Computed values

When atomic N adsorbed on fluorinated bixbyite In2O3(111), with 3.4 bridging F per nm² (areal density of adsorbates: 0.56 nm⁻²) is calculated with r2SCAN+rVV10 (remark: not checked against measurements; the gap nearly closes, so it's sensitive to the cell and method; a bond of the surface opens), the E_ad (negative values indicate attraction to the surface) is -1.69 eV and the adsorption energy with respect to 1/2 N₂(g) is 3.10 eV.
We ran r2SCAN+rVV10 on trisilylamine adsorbed on bare anatase TiO2(101) (molecular adsorbate, areal density 0.86 nm⁻²) (remark: not checked against measurements; at best metastable, as a reacted form is lower in r2SCAN+rVV10) and found that its E_ad (negative values indicate attraction to the surface) is -0.92 eV.
When AlCl₃/fluorinated β-Ga₂O₃(010) (F_t 2.9 nm⁻², F_br 8.7 nm⁻²) (molecular adsorbate, areal density 0.73 nm⁻²) is calculated with RPBE-D3//r2SCAN+rVV10 (remark: not checked against measurements; counts from the monomer, though the vapour can be largely dimers; the surface is metastable, as it has a lower form), the E_ad (negative values indicate attraction to the surface) is -1.82 eV.
We ran r2SCAN+rVV10 on SiMe3Cl adsorbed on amorphous Si3N4 with 4.3 NH2 and 4.3 NH per nm² (molecular adsorbate, areal density 0.86 nm⁻²) (remark: not checked against measurements; one small patch, and a learned potential made the glass; the surface is metastable, as it has a lower form) and found that its E_ad (negative values indicate attraction to the surface) is -0.53 eV.
When PH₃ on 4H-polytype SiC(0001) whose top Si atoms each carry one OH (molecular adsorbate, areal density 1.02 nm⁻²) is calculated with ωB97M-V//r2SCAN+rVV10 (remark: not checked against measurements; an idealized termination), the E_ad (negative values indicate attraction to the surface) is -0.22 eV.
When SiH3N(CH3)2/W(110) (clean surface) (molecular adsorbate, areal density 0.88 nm⁻²) is calculated with rev-vdW-DF2 (remark: the same calculation in r2SCAN+rVV10 missed its lab check), the E_ad (negative values indicate attraction to the surface) is -3.28 eV.
When amorphous Al₂O₃ bearing 7.2 OH per nm², with adsorbed Mo(C₆H₆)₂ (molecular adsorbate, areal density 0.90 nm⁻²) is calculated with HSE06-D3//r2SCAN+rVV10 (remark: not checked against measurements; one small patch, and a learned potential made the glass; the surface is metastable, as it has a lower form), the E_ad (negative values indicate attraction to the surface) is -1.05 eV.
We ran optB88-vdW//rev-vdW-DF2 on BH₂Br adsorbed on the Mo(321) surface (remark: the same calculation in rev-vdW-DF2 missed its lab check; some starts fell apart, so it may be short-lived) and found that its adsorption energy, with more negative values meaning stronger binding is -2.80 eV and its E_f [BH₃(g)/HBr(g)/H₂(g) reference] is -3.65 eV.
We ran HSE06-D3//r2SCAN+rVV10 on SiF₂ on the fully Si–H terminated Si(111) surface (molecular adsorbate, areal density 0.87 nm⁻²) (remark: not checked against measurements) and found that its E_ad (negative values indicate attraction to the surface) is -0.35 eV.
When CH₃NCH₂ on Al-terminated RuAl(100) is calculated with r2SCAN+rVV10//rev-vdW-DF2 (remark: the same calculation in rev-vdW-DF2 missed its lab check), the adsorption energy, with more negative values meaning stronger binding is -1.56 eV and the E_f [CH₄(g)/NH₃(g)/H₂(g) reference] is 1.93 eV.
We ran r2SCAN+rVV10 on Ru(EtCp)2 adsorbed on amorphous SiO2 with 2.1 OSiMe3 and 2.1 OH per nm² (molecular adsorbate, areal density 0.69 nm⁻²) (remark: not checked against measurements; one small patch, and a learned potential made the glass) and found that its E_ad (negative values indicate attraction to the surface) is -0.84 eV.
We ran HSE06-D3//r2SCAN+rVV10 on SiH₂I₂/Ge(100)-(2×1)-H (one H bonded to each dimer atom) (molecular adsorbate, areal density 0.78 nm⁻²) (remark: not checked against measurements) and found that its E_ad (negative values indicate attraction to the surface) is -0.69 eV.
We ran vdW-DF2 on SiCl4 adsorbed on Cu(100), with half a layer of Cl in fourfold hollows (c(2×2)) (molecular adsorbate, areal density 0.99 nm⁻²) (remark: not checked against measurements) and found that its E_ad (negative values indicate attraction to the surface) is -0.36 eV.
When AlMe2Cl adsorbed on GaAs(100)-(2×2), ending in As-S pairs (molecular adsorbate, areal density 0.78 nm⁻²) is calculated with rev-vdW-DF2//r2SCAN+rVV10 (remark: not checked against measurements; counts from the monomer, though the vapour can be largely dimers), the E_ad (negative values indicate attraction to the surface) is -1.16 eV.
When CH₃Cl adsorbed on the NiSi (010) facet terminated by nickel and silicon (b axis shortest, c axis longest) is calculated with RPBE//rev-vdW-DF2 (remark: the same calculation in rev-vdW-DF2 missed its lab check), the adsorption energy, with more negative values meaning stronger binding is 0.15 eV and the E_f [CH₄(g)/HCl(g)/H₂(g) reference] is 1.08 eV.
We ran optB88-vdW//rev-vdW-DF2 on Al(N(CH3)2)2(acac) adsorbed on Al/Co-terminated CoAl(110) (acac: acetylacetonate) (remark: the same calculation in rev-vdW-DF2 missed its lab check) and found that its adsorption energy, with more negative values meaning stronger binding is -2.58 eV and its ΔE_f (vs. Al(s), CH₄(g), H₂O(g), NH₃(g), H₂(g)) is 3.74 eV.
We ran RPBE on MeOH adsorbed on bare Rh(111) (coverage 1.01 per nm², intact) (remark: the same calculation in r2SCAN+rVV10 missed its lab check) and found that its E_ad (negative values indicate attraction to the surface) is -0.11 eV.
We ran rev-vdW-DF2 on SiI4 adsorbed on Ru(0001), with a quarter layer of O in hcp hollows (2×2) (coverage 0.99 per nm², intact) (remark: not checked against measurements; at best metastable, as a reacted form is lower in r2SCAN+rVV10) and found that its E_ad (negative values indicate attraction to the surface) is -2.97 eV.
We ran RPBE//rev-vdW-DF2 on HCl_ad on the Si termination of tetragonal MoSi₂(112) already bearing F adatoms at an areal density of 9.7 nm⁻² (1.24 nm² surface supercell) (remark: the same calculation in rev-vdW-DF2 missed its lab check on clean surfaces; the surface itself rearranges; may include a further rebuilding of the surface) and found that its adsorption energy, with more negative values meaning stronger binding is 0.08 eV and its change in adsorption energy relative to the clean surface (positive = weaker binding) is 0.07 eV.
When HNEt2 adsorbed on TiN(111), with a full layer of NH in the places of the next N (molecular adsorbate, areal density 1.08 nm⁻²) is calculated with r2SCAN+rVV10 (remark: not checked against measurements; an idealized termination), the E_ad (negative values indicate attraction to the surface) is -0.53 eV.
We ran ωB97M-V//r2SCAN+rVV10 on atomic O adsorbed on fluorinated wurtzite ZnO(0001), with 5.6 bridging F per nm² (areal density of adsorbates: 0.92 nm⁻²) (remark: not checked against measurements; the slab has an unscreened polarization field; a bond of the surface opens) and found that its E_ad (negative values indicate attraction to the surface) is -1.92 eV and its adsorption energy with respect to 1/2 O₂(g) is 0.76 eV.
We ran rev-vdW-DF2 on SiF₃N(CH₃)₂ on Si-terminated NbSi₂(101̄2) (remark: this method missed its lab check) and found that its adsorption energy, with more negative values meaning stronger binding is -0.57 eV and its formation energy with respect to gaseous CH₄, NH₃, SiH₄, HF and H₂ is -3.14 eV.
When CF₂/chlorinated m-HfO₂(1̄11) with 2.3 terminal + 6.9 bridging Cl nm⁻² (molecular adsorbate, areal density 0.76 nm⁻²) is calculated with r2SCAN+rVV10 (remark: not checked against measurements; at best metastable, as a reacted form is lower in r2SCAN+rVV10), the E_ad (negative values indicate attraction to the surface) is -0.45 eV.
We ran rev-vdW-DF2//r2SCAN+rVV10 on MeOH adsorbed on a free monolayer of MoS2, with one top S in 16 missing (molecular adsorbate, areal density 0.72 nm⁻²) (remark: not checked against measurements) and found that its E_ad (negative values indicate attraction to the surface) is -0.28 eV.